Calculated properties

## Y/Al co-doped CaTiO3 perovskite (4 Y replacing Ca and 4 Al replacing Ti per 8 f.u.), single SQS, zero stress, space group P1
r2SCAN+rVV10 results
remark: not checked against measurements
average bond length d_av of Al: 1.915 Å
shortest nearest-neighbour bond length at Al sites: 1.887 Å
effective number of neighbours coordinating aluminum: 6
maximum atomic displacement of Al relative to its ideal position: 0.03 Å
maximum atomic displacement of O relative to its ideal position: 0.58 Å

## rutile TiO2 with 2 Al for Ti and 1 O vacancy in 16 formula units, lowest arrangement found, (101) film strained 50% of the way to the lattice of RuO2, space group P1
r2SCAN+rVV10 results
remark: not checked against measurements; the rutile cell can't hold a distortion that may lower it; for one orientation of the dopants
average bond length d_av of Al: 1.898 Å
shortest nearest-neighbour bond length at Al sites: 1.863 Å
effective number of neighbours coordinating aluminum: 6
maximum atomic displacement of Al relative to its ideal position: 0.07 Å
average bond length d_av of Ti: 1.933 Å
shortest nearest-neighbour bond length at Ti sites: 1.754 Å

## rutile TiO2 with 2 Al for Ti and 1 O vacancy in 8 formula units, lowest arrangement found, (100) film clamped to the lattice of RuO2, space group P1
r2SCAN+rVV10 results
remark: not checked against measurements; functionals give different space groups
average bond length d_av of Al: 1.886 Å
shortest nearest-neighbour bond length at Al sites: 1.803 Å
effective number of neighbours coordinating aluminum: 5.4
maximum atomic displacement of Al relative to its ideal position: 0.32 Å
average bond length d_av of Ti: 1.931 Å
shortest nearest-neighbour bond length at Ti sites: 1.776 Å

## 180° domain wall on the (10-10) plane in wurtzite AlN, zigzag inversion domain boundary of IDB* type, (0001) biaxial strain of +4%
r2SCAN+rVV10 results
mean Al bond length inside a domain: 1.927 Å
mean Al bond length at the domain wall: 1.925 Å
average Al bond length in the activated state for wall propagation: 1.939 Å